[MACE-MPA-0 (machine-learned potential)] ZnSc₂O (R3m, No. 160): elastic constant C44 = 45.92 GPa, Poisson's ratio (Hill average) = 0.281, longitudinal speed of sound in a polycrystal = 6.452 km/s, transverse speed of sound in a polycrystal = 3.562 km/s, elastic Debye temperature = 472.9 K
[PET-OMat-S (machine-learned potential)] BaCuGe2 (R-3m): elastic constant C44 = 38.92 GPa, Poisson's ratio (Hill average) = 0.270, longitudinal speed of sound in a polycrystal = 3.663 km/s, transverse speed of sound in a polycrystal = 2.056 km/s, elastic Debye temperature = 237.6 K
[PET-OMAD-S (machine-learned potential)] BaRh₂Cu (R3̄m, No. 166): elastic constant C44 = 8.62 GPa, Poisson's ratio (Hill average) = 0.313
[Stillinger-Weber (force field)] Zn7SeTe6 (R3m): elastic constant C44 = 21.47 GPa, Poisson's ratio (Hill average) = 0.325, longitudinal speed of sound in a polycrystal = 3.952 km/s, transverse speed of sound in a polycrystal = 2.011 km/s, elastic Debye temperature = 222.2 K
[MACE-MPA-0 (machine-learned potential)] Ca₂TlIO₆ (R3, No. 146): elastic constant C44 = 28.02 GPa, Poisson's ratio (Hill average) = 0.342, longitudinal speed of sound in a polycrystal = 4.727 km/s, transverse speed of sound in a polycrystal = 2.319 km/s, elastic Debye temperature = 307.8 K
[rVV10] In2Bi2Se5 (P-3m1): elastic constant C44 = 19.46 GPa, Poisson's ratio (Hill average) = 0.314
[PET-OMAD-S (machine-learned potential)] chalcopyrite MgSiAs2 (I-42d): elastic constant C44 = 37.88 GPa, highest zone-centre vibration of the computed cell = 384.8 cm⁻¹, Poisson's ratio (Hill average) = 0.323, longitudinal speed of sound in a polycrystal = 5.059 km/s, transverse speed of sound in a polycrystal = 2.588 km/s, elastic Debye temperature = 301.8 K
[PET-MAD-S 1.6 (machine-learned potential)] AgGa₂BiSe₂ (I4̄m2, No. 119): elastic constant C44 = 23.26 GPa, Poisson's ratio (Hill average) = 0.332, longitudinal speed of sound in a polycrystal = 3.422 km/s, transverse speed of sound in a polycrystal = 1.716 km/s, elastic Debye temperature = 189.9 K